Simulation summary

| Formula | Symmetry | Theory | Remark | ω_max(Γ) [cm⁻¹] |
|---|---|---|---|---|
| SbGa2Al2N5 | #160 | GGA-PBEsol | without LO-TO splitting | 736 |